Calculated properties

scalar-relativistic r2SCAN gives an isolated neutral Xe–Lu atom pair (lowest electronic state found, classical scattering by the repulsive part of the potential, Lu striking Xe at rest, by laboratory energy) (remark: not checked against measurements) a nuclear stopping cross section at 233 eV of 683 eV Å², a nuclear stopping cross section at 700 eV of 1280 eV Å², a nuclear stopping cross section at 2333 eV of 2380 eV Å² and a nuclear stopping cross section at 6998 eV of 4010 eV Å².
scalar-relativistic r2SCAN predicts that an isolated neutral Be–V atom pair (lowest electronic state found, classical scattering by the repulsive part of the potential, Be striking V at rest, by laboratory energy) (remark: not checked against measurements) has a nuclear stopping cross section at 118 eV of 51.8 eV Å², a nuclear stopping cross section at 353 eV of 80.9 eV Å², a nuclear stopping cross section at 1177 eV of 109 eV Å² and a nuclear stopping cross section at 3531 eV of 124 eV Å².
scalar-relativistic r2SCAN predicts that an isolated neutral Sc–Ta atom pair (lowest electronic state found, classical scattering by the repulsive part of the potential, Ta striking Sc at rest, by laboratory energy) (remark: not checked against measurements) has a nuclear stopping cross section at 503 eV of 655 eV Å², a nuclear stopping cross section at 1508 eV of 1250 eV Å², a nuclear stopping cross section at 5025 eV of 2330 eV Å² and a nuclear stopping cross section at 15075 eV of 3700 eV Å².
scalar-relativistic r2SCAN gives an isolated neutral O–Ti atom pair (lowest electronic state found, classical scattering by the repulsive part of the potential, Ti striking O at rest, by laboratory energy) (remark: not checked against measurements) a nuclear stopping cross section at 399 eV of 297 eV Å², a nuclear stopping cross section at 1198 eV of 537 eV Å², a nuclear stopping cross section at 3992 eV of 858 eV Å² and a nuclear stopping cross section at 11976 eV of 1050 eV Å².
scalar-relativistic r2SCAN predicts that an isolated neutral O–S atom pair (lowest electronic state found, classical scattering by the repulsive part of the potential, O striking S at rest, by laboratory energy) (remark: not checked against measurements) has a nuclear stopping cross section at 150 eV of 132 eV Å², a nuclear stopping cross section at 450 eV of 233 eV Å², a nuclear stopping cross section at 1499 eV of 322 eV Å² and a nuclear stopping cross section at 4497 eV of 383 eV Å².
scalar-relativistic r2SCAN predicts that an isolated neutral Mo–Sn atom pair (lowest electronic state found, classical scattering by the repulsive part of the potential, Sn striking Mo at rest, by laboratory energy) (remark: not checked against measurements) has a nuclear stopping cross section at 224 eV of 594 eV Å², a nuclear stopping cross section at 671 eV of 1110 eV Å², a nuclear stopping cross section at 2237 eV of 2070 eV Å² and a nuclear stopping cross section at 6712 eV of 3380 eV Å².
scalar-relativistic r2SCAN gives an isolated neutral Tc–Tl atom pair (lowest electronic state found, classical scattering by the repulsive part of the potential, Tl striking Tc at rest, by laboratory energy) (remark: not checked against measurements) a nuclear stopping cross section at 309 eV of 761 eV Å², a nuclear stopping cross section at 926 eV of 1460 eV Å², a nuclear stopping cross section at 3087 eV of 2810 eV Å² and a nuclear stopping cross section at 9262 eV of 4740 eV Å².
scalar-relativistic r2SCAN gives an isolated neutral Sc–Hf atom pair (lowest electronic state found, classical scattering by the repulsive part of the potential, Sc striking Hf at rest, by laboratory energy) (remark: not checked against measurements) a nuclear stopping cross section at 125 eV of 166 eV Å², a nuclear stopping cross section at 376 eV of 313 eV Å², a nuclear stopping cross section at 1252 eV of 580 eV Å² and a nuclear stopping cross section at 3756 eV of 920 eV Å².
scalar-relativistic r2SCAN gives an isolated neutral As–Hg atom pair (lowest electronic state found, classical scattering by the repulsive part of the potential, As striking Hg at rest, by laboratory energy) (remark: not checked against measurements) a nuclear stopping cross section at 137 eV of 266 eV Å², a nuclear stopping cross section at 412 eV of 523 eV Å², a nuclear stopping cross section at 1374 eV of 993 eV Å² and a nuclear stopping cross section at 4121 eV of 1640 eV Å².
scalar-relativistic r2SCAN predicts that an isolated neutral Si–Ar atom pair (lowest electronic state found, classical scattering by the repulsive part of the potential, Si striking Ar at rest, by laboratory energy) (remark: not checked against measurements) has a nuclear stopping cross section at 170 eV of 277 eV Å², a nuclear stopping cross section at 511 eV of 439 eV Å², a nuclear stopping cross section at 1703 eV of 633 eV Å² and a nuclear stopping cross section at 5109 eV of 799 eV Å².
scalar-relativistic r2SCAN gives an isolated neutral He–Os atom pair (lowest electronic state found, classical scattering by the repulsive part of the potential, Os striking He at rest, by laboratory energy) (remark: not checked against measurements) a nuclear stopping cross section at 4853 eV of 329 eV Å², a nuclear stopping cross section at 14558 eV of 532 eV Å², a nuclear stopping cross section at 48527 eV of 774 eV Å² and a nuclear stopping cross section at 145580 eV of 933 eV Å².
scalar-relativistic r2SCAN predicts that an isolated pair of neutral Na and Si atoms (lowest electronic state found, classical scattering by the repulsive part of the potential, Si striking Na at rest, by laboratory energy) (remark: not checked against measurements) has a nuclear stopping cross section at 222 eV of 258 eV Å², a nuclear stopping cross section at 666 eV of 439 eV Å², a nuclear stopping cross section at 2222 eV of 616 eV Å² and a nuclear stopping cross section at 6665 eV of 732 eV Å².
scalar-relativistic r2SCAN predicts that an isolated pair of neutral Ni and Kr atoms (lowest electronic state found, classical scattering by the repulsive part of the potential, Kr striking Ni at rest, by laboratory energy) (remark: not checked against measurements) has a nuclear stopping cross section at 243 eV of 432 eV Å², a nuclear stopping cross section at 728 eV of 827 eV Å², a nuclear stopping cross section at 2428 eV of 1560 eV Å² and a nuclear stopping cross section at 7283 eV of 2390 eV Å².
scalar-relativistic r2SCAN gives an isolated neutral Na–Pt atom pair (lowest electronic state found, classical scattering by the repulsive part of the potential, Na striking Pt at rest, by laboratory energy) (remark: not checked against measurements) a nuclear stopping cross section at 112 eV of 76.8 eV Å², a nuclear stopping cross section at 335 eV of 141 eV Å², a nuclear stopping cross section at 1118 eV of 243 eV Å² and a nuclear stopping cross section at 3354 eV of 364 eV Å².
scalar-relativistic r2SCAN predicts that an isolated neutral F–I atom pair (lowest electronic state found, classical scattering by the repulsive part of the potential, F striking I at rest, by laboratory energy) (remark: not checked against measurements) has a nuclear stopping cross section at 115 eV of 84.4 eV Å², a nuclear stopping cross section at 345 eV of 157 eV Å², a nuclear stopping cross section at 1150 eV of 255 eV Å² and a nuclear stopping cross section at 3449 eV of 355 eV Å².
scalar-relativistic r2SCAN predicts that an isolated neutral B–P atom pair (lowest electronic state found, classical scattering by the repulsive part of the potential, B striking P at rest, by laboratory energy) (remark: not checked against measurements) has a nuclear stopping cross section at 135 eV of 91.6 eV Å², a nuclear stopping cross section at 405 eV of 133 eV Å², a nuclear stopping cross section at 1349 eV of 180 eV Å² and a nuclear stopping cross section at 4047 eV of 189 eV Å².